formula	case	functional	average transverse effective charge Z*_T of Ba [e]	average transverse effective charge Z*_T of Zr [e]	average transverse effective charge Z*_T of Mo [e]	average transverse effective charge Z*_T of O [e]
ZrO2 with the monoclinic P21/c structure and dual cation substitution by Ba (3.12%) and Mo (3.12%)	zero stress, one Zr30BaMoO64 special quasirandom structure (SQS)	r²SCAN+rVV10	2.91	5.34	6.49	-2.65